Computed values

Crystal & Space group & System & Functional & Result \\
\hline
AcK$_2$SbTe$_4$ & P2/m & - & r²SCAN+SOC & ΔE$_f$ -1.16 eV/atom \\
Sc$_6$O & P-31m & at 1.5 GPa & MACE-MPA-0 (machine-learned potential) & cell volume per atom 20.3 Å³/atom \\